Formula; Space group; Theory; ΔEf [eV/atom]
TiWC2; R-3m, rhombohedral; PBEsol; -0.50
Co2AlSi; Fm-3m, cubic; r2SCAN; -0.52
Zr6N5; C2/m; r2SCAN; -1.79
Hf2Ti3NbC2N4; P-3m1; PBEsol; -1.52
Sr2Be2Al2O7; R-3m; r2SCAN+rVV10; -3.12
CdPb2O; I4/mmm, tetragonal; r2SCAN+rVV10; -0.61
Ge2Si5As; P-3m1, trigonal; r2SCAN+D4; 0.00
OsIr7Al8; Pm-3m, cubic; PBEsol; -0.89